Compound & Case & Theory & Remark & Zn 1s XPS binding energy shift (initial-state approximation) referenced to the mean of all Zn sites in the defect-free film [eV] & Initial-state contribution to the Zn 1s binding energy shift, referenced to the same atom with no defect present [eV] \\
\hline
a-InGaZnO₄ (low density, 5.53 g/cc) & Zn atom (bonded to 4 O; to 5 O without the defect; 2.64 Å from the defect) at an O vacancy (charge 0; the missing O was bonded to 1 In, 1 Ga and 2 Zn; nearest metals Ga at 1.6 Å, Zn at 1.8 Å, In at 2.2 Å, Zn at 2.6 Å and Ga at 3.5 Å) & DFT-r2SCAN & not checked against measurements; a learned potential made the glass; with the core hole its sign may differ & 0.11 & 0.22 \\